Calculated properties

With DFT (r2SCAN), we obtain for La2IrPtZn in P4/nmm (remark: metallic, and in good metals electrons carry most of the heat) a Pugh ratio (K/G) of 3.07, a longitudinal speed of sound of 3.28 km s⁻¹, a transverse sound velocity of 1.56 km s⁻¹, an average elastic wave velocity v_m of 1.76 km s⁻¹, a Θ_D of 182 K and an amorphous limit of the lattice thermal conductivity of 0.43 W/m-K.
With DFT (r2SCAN), we obtain for tetragonal NaYTe4O10 in P4_2/nbc a convex hull distance ΔE_hull of 0.0 meV per atom, an atomization energy per atom of 4.36 eV/atom, a volumetric mass density of 4.79 g/cm³ and a DFT+SOC formation energy of -1.676 eV/atom.
With DFT (r2SCAN), we obtain for rhombohedral Mg4Pd3 in R-3 a Pd 4d electron count per atom (filled states) of 9.7 and a normalized first moment of the occupied Pd 4d projected density of states about E_F of -3.16 eV.
Calculations on cubic Tl4CaMn3F12 in Im-3m with r²SCAN+U yield a spacing between the uppermost valence band and the next one of like spin of 0.00 eV.
With DFT (r2SCAN), we obtain for Pd2CuAl in P4/mmm a formation enthalpy of -0.6 eV/atom.
With r²SCAN+U, we obtain for MnZrSnO6 in P42nm a critical temperature for antiferromagnetic order of 13 K, a mean-field ordering temperature of 18 K, a Curie–Weiss temperature of 9.8 K, a magnon bandwidth W of 4.9 meV and a largest spin-wave velocity of 0.75 km s⁻¹.
With DFT (r2SCAN), we obtain for tetragonal BaYZn2 in P4/mmm an Im ε_inter at ħω = 0.5 eV of 40, an Im ε_inter at ħω = 0.75 eV of 34, an Im ε_inter at ħω = 1 eV of 23, an Im ε_inter at ħω = 1.25 eV of 16, an Im ε_inter at ħω = 1.5 eV of 18 and an Im ε_inter at ħω = 2 eV of 16.
Calculations on V6Cr5Si in Immm with DFT (r2SCAN) yield a formation enthalpy of -0.1 eV/atom.
With r²SCAN+U, we obtain for triclinic AgV2(P2O7)2 in P-1 a valence-band effective DOS at 300 K of 2.5e+20 cm^-3, a spacing between the uppermost valence band and the next one of like spin of 0.24 eV and an energy separation between the spin-up and spin-down valence-band maxima of 0.80 eV.
Calculations on rhombohedral PdRhSe3 in R-3 with DFT (r2SCAN) yield a λ at the reflectance dip of 530 nm and a minimum reflectance of the dip of 50 %.
Calculations on orthorhombic EuBr2·H2O in Pnma with DFT (r2SCAN) yield an electron effective mass m_e* along the b direction of 0.33 m_0, an electron m* (∥ c) of 0.43 m_0 and an electron effective mass along [100] of 0.47 m_0.
With r²SCAN+rVV10, we obtain for orthorhombic Fr2Pd3US6 in Fmmm an avg. Bader charge (Fr) of 0.85 e, an avg. Bader charge (Pd) of 0.28 e, an avg. Bader charge (U) of 2.07 e and an avg. Bader charge (S) of -0.77 e.
With r²SCAN+U, we obtain for cubic quadruple perovskite PbMn7O12 a volume dependence of the magnetic moment, ∂ln m/∂ln V of 0.37 and a bulk modulus of elasticity of 195 GPa.
Calculations on tetragonal Cs3CdH5 in I4/mcm with DFT (r2SCAN) yield a convex hull distance ΔE_hull of 0.0 meV per atom, an atomization energy per atom of 1.91 eV/atom and a volumetric mass density of 3.85 g/cm³.
Calculations on AgAsF6 in Fm-3m with hybrid DFT (HSE06) yield a computed electronic band gap of 4.1 eV.
Calculations on triclinic (C6H8N2)(C6I2F4) in P-1 with r²SCAN+rVV10 yield an avg. Bader charge (C) of 0.36 e, an avg. Bader charge (H) of 0.06 e, an avg. Bader charge (N) of -1.30 e, an avg. Bader charge (I) of 0.29 e and an avg. Bader charge (F) of -0.68 e.
With r²SCAN+U, we obtain for triclinic Rb2CdPu3O12 in P-1 a Rb 4p electron count per atom (filled states) of 6.0, a VBM-referenced center of mass of the occupied Rb 4p partial DOS of -9.97 eV, a Cd 4d electron count per atom (filled states) of 9.9, a VBM-referenced center of mass of the occupied Cd 4d partial DOS of -6.97 eV, a Pu 6d electron count per atom (filled states) of 1.6 and a VBM-referenced center of mass of the occupied Pu 6d partial DOS of -3.73 eV.
Calculations on hexagonal SnNbS2 in P-6m2 with DFT (r2SCAN) yield an Im ε_inter at ħω = 3 eV of 17 and an Im ε_inter at ħω = 5 eV of 15.
Calculations on Sr2VO(AsO4)2 in Cc with r²SCAN+U yield a vanadium site moment of 0.74 μ_B.
Calculations on monoclinic Ti6C2O3N in C2/m with DFT (r2SCAN) yield a volume-specific absorption cross-section σ_abs/V of a small sphere in H₂O (400–700 nm) of 39 μm²/μm³ and a volume-specific absorption cross-section σ_abs/V of a small sphere in H₂O (700–1350 nm) of 3.8 μm²/μm³.
With DFT (r2SCAN), we obtain for monoclinic MnAu2Zn6 in C2/m a product of resistivity and electron mean free path along the least favourable axis of 19.7 ×10⁻¹⁶ Ω m².
With DFT (r2SCAN), we obtain for NdAuGe in P63mc a Ge-site V_zz of -1.71 ×10²¹ V/m², an asymmetry parameter of the electric field gradient at Ge of 0.00, a magnitude of the Ge quadrupole coupling constant of 8.09 MHz and a Ge NQR frequency ν_NQR (highest line) of 1.35 MHz.
With DFT (r2SCAN), we obtain for monoclinic RhGeTe in P2_1 a Rh 4d electron count per atom (filled states) of 8.3, a VBM-referenced center of mass of the occupied Rh 4d partial DOS of -2.91 eV, a Ge 4s electron count per atom (filled states) of 1.6, a VBM-referenced center of mass of the occupied Ge 4s partial DOS of -8.20 eV, a Ge 4p electron count per atom (filled states) of 2.5 and a VBM-referenced center of mass of the occupied Ge 4p partial DOS of -3.00 eV.
With DFT (r2SCAN), we obtain for A-type Eu2O3 a formation enthalpy of -3.1 eV/atom. When Eu2O3 (Ia-3) is measured, the formation enthalpy is -393.9 kcal/mol (298 K).
Calculations on trigonal Cs3Pb2MgF9 in P-3m1 with DFT (r2SCAN) yield an energy separation ΔE to the next valence band of 1.38 eV.
With r²SCAN shifted to the HSE06 gap, we obtain for tetragonal La3GdO4Br4 in P4mm a real part of the refractive index at 589 nm with the electric field perpendicular to c of 2.04 and a refractive index at 589 nm for light polarized along c of 1.98.
With DFT (r2SCAN), we obtain for orthorhombic Pd8ZnAl2 in Immm an atomic volume of 15 Å³ per atom.
With DFT (r2SCAN), we obtain for Yb2Ru2O7 in Fd-3m an atomic volume of 12 Å³ per atom.
Calculations on LaBi2F11 in Ibam with DFT (r2SCAN) yield an atomic volume of 17 Å³ per atom.
Calculations on orthorhombic BaAl4O7 in Pmn2_1 with DFT (r2SCAN) yield an effective mass of holes in the c direction of 4.4 m_0, an effective mass of holes in the b direction of 18 m_0 and an a-axis hole mass m_h,a of 18 m_0.
Calculations on monoclinic C12H18N4Se2 in C2/c with r²SCAN+rVV10 yield an atomic volume of 9 Å³ per atom.
With r²SCAN+rVV10, we obtain for rhombohedral Rb3Bi3USe8 in R-3m an electron effective mass m_n* (density of states) of 5.2 m_0, a N_c at 300 K of 3e+20 cm^-3, a separation between the lowest conduction band and the next one of the same spin of 0.00 eV, a hole effective mass of 14 m_0, an effective hole mass for density of states calculations of 8.2 m_0 and a valence-band effective DOS at 300 K of 5.9e+20 cm^-3.